{"compound": "ZrP2", "space_group": "Pnma", "system": "(111) surface", "method": "r²SCAN", "vacuum work function [eV]": 4.3}
{"compound": "bismuth scandium oxide BiScO3", "space_group": "R3c", "method": "G0W0 with spin-orbit coupling", "calculated bandgap [eV]": 4.3}